| formula | symmetry | functional | bulk modulus K [GPa] |
|---|---|---|---|
| Zr2CoPdSi2 | C2/m | PBEsol | 182 |